Calculated properties

[BLYP] Sb3GaSeS3Te2, two-dimensional crystal (remark: doubtful: it includes the strain energy of another functional's geometry): alloy formation energy referenced to the corresponding Sb3GaSe4Te2 and Sb3GaS4Te2 sheets = 7.365 meV per atom